HSE12s run on Pb4SnSe2Te3 in Imm2, (010) surface, 12.6 Å film (remark: doubtful: it includes the strain energy of another functional's geometry) finished: surface energy per unit area = 0.09 J/m2
HSE06 run on Ta₄CoAl(110) in P4/mcc, #124, film 8.8 angstroms in thickness finished: calculated energy gap = 0.00 eV
MGGAC run on Mg₄PdAg₂Sn in C2/m, #12 finished: N(E) within ~0.4 eV of EF = 0.261 states/eV per atom
LDA run on Ga₄Al₃P₄As₃ in Cm, #8, Hg atom occupying an Al lattice site (site 3 of 3), 1 out of 9 finished: calculated largest energy gap near the Fermi level = 1.162 eV, calculated E_gap (HOMO-LUMO) = 0.000 eV
HSE06 run on In₂Al₂PSb₃(010) in Cm, #8, film 10.9 angstroms in thickness finished: calculated energy gap = 1.28 eV
r2SCAN+D3(BJ)-ATM run on BaSr₃Zn₂(110) in C2/m, #12, film 12.8 angstroms in thickness finished: work function φ = 2.55 eV
r²SCAN run on PtCoO₂ in R3̄m, #166, Au atom occupying a Pt lattice site, 1 out of 7 finished: unit cell dimension a = 2.832 Å, lattice parameter c = 17.84 Å, average distance from the dopant site to its 2 nearest neighbors = 2.051 Å, change in average atomic volume = 1.025 %
PBEsol run on Ta₃Nb₄CN₆ in I4mm, #107, O atom occupying a N lattice site (site 3 of 6), with 3.33% oxygen finished: N(E) within ~0.4 eV of EF = 0.386 states/eV per atom
PBEsol run on D023 ZrAl3 in I4/mmm, (100) surface, 10.0 Å film finished: N(E) within ~0.2 eV of EF = 0.413 states/eV per atom
r²SCAN run on MnCu₃N in Pm3̄m, #221 finished: cell volume per atom = 11.9 Å³ per atom
PBEsol run on BaGd₂CoO₅ in Immm, #71, Ni atom occupying a Co lattice site, 1 out of 4 finished: substitution energy = 0.39 eV
r²SCAN run on Ba2ZnIn3Ga4 in P-4m2, neutral Ga vacancy (site 1 of 3), 30-atom cell finished: mean radial shift ⟨Δr⟩ of the defect's first neighbours (negative if inward) = -0.049 Å, displacement d_max of the most displaced host atom = 0.066 Å
HSE06 run on Ag2CrGaO4 in C2/m, neutral Ag vacancy, 32-atom cell (remark: doubtful) finished: total spin magnetic moment of the cell = 0.000 μB, largest local spin magnetic moment μ_spin = 2.575 μB
r2SCAN+SOC run on GdTiO₃(001) in Pnma, #62, film 8.0 angstroms in thickness (remark: doubtful: the cells may be in different spin or electronic states, so their differences needn't come from the stated change) finished: work function φ = 2.71 eV
r²SCAN run on ytterbium(II) bromide (YbBr₂) in Pnnm, #58, (010)-oriented surface, film 10.2 angstroms in thickness finished: surface energy per unit area = 0.30 J/m2
HSE06 run on Ag₃VSSe₃ in R3m, #160 finished: calculated largest energy gap near the Fermi level = 1.588 eV, calculated E_gap (HOMO-LUMO) = 1.588 eV
r²SCAN run on Pt9AlSn2 in P4/mmm, Ni substituting for Pt (site 3 of 4), 1 in 36 finished: unit cell dimension a = 3.973 Å, lattice parameter c = 11.92 Å, average distance from the dopant site to its 12 nearest neighbors = 2.795 Å, change in average atomic volume = -0.575 %
r2SCAN+rVV10+SOC run on HfTiNi₂Cu₂Ga₂ in P4̄m2, #115, neutral Cu vacancy defect, calculated in a cell of 32 atoms finished: N(E) within ~0.4 eV of EF = 0.458 states/eV per atom
r²SCAN run on PdBiS in P2₁3, #198, Br atom occupying a S lattice site, 1 out of 8 finished: substitution energy = 0.17 eV
PBEsol run on InAl₃P₄ in R3m, #160, neutral Al vacancy defect (site 1 of 3), calculated in a cell of 32 atoms (remark: doubtful: the moment doesn't fit the electron count, so bands are partly filled on this k-mesh) finished: total spin magnetic moment of the cell = 1.222 μB, largest local spin magnetic moment μ_spin = 0.165 μB
HSE06 run on copper(II) tantalate (CuTa₂O₆) in P1̄, #2 (remark: not the ground state) finished: unit cell dimension a = 3.858 Å, unit-cell parameter b = 5.171 Å, lattice parameter c = 6.472 Å, volumetric mass density = 7.655 g/cm^3, average nearest-neighbor distance ⟨dNN⟩ = 1.871 Å, shortest interatomic distance d_min = 1.798 Å
PBEsol run on Pb₃SSe₂(112̄0) in P3̄m1, #164, film 4.3 angstroms in thickness finished: surface energy per unit area = 0.27 J/m2
MACE-MPA-0 (machine-learned potential) run on HgZnSe₂(100) in Pna2₁, #33, film 10.7 angstroms in thickness finished: surface energy per unit area = 0.18 J/m2
LDA run on NbPd₄(100) in I4/m, #87, film 12.5 angstroms in thickness (remark: doubtful: it includes the strain energy of another functional's geometry) finished: surface energy per unit area = 2.49 J/m2